| formula | symmetry | system | theory | result |
|---|---|---|---|---|
| ScNi4Co | F-43m | - | SevenNet-l3i5 (machine-learned potential) | minimum optical phonon frequency ω_min at the Γ point (imaginary modes negative) 96.54 1/cm |
| Cs2SnClBr5 | I4mm | - | PET-OMat-S (machine-learned potential) | minimum optical phonon frequency ω_min at the Γ point (imaginary modes negative) 18.35 1/cm |
| Na2H11PO8 | Pmn21 | +1.5% [100] uniaxial strain | rVV10 | minimum optical phonon frequency ω_min at the Γ point (imaginary modes negative) 56.03 1/cm |
| Sn3SiO8 | I-42m | - | DFT (r2SCAN) | minimum optical phonon frequency ω_min at the Γ point (imaginary modes negative) -72.49 1/cm; mean high-frequency relative permittivity 4.395; mean long-wavelength refractive index 2.096 |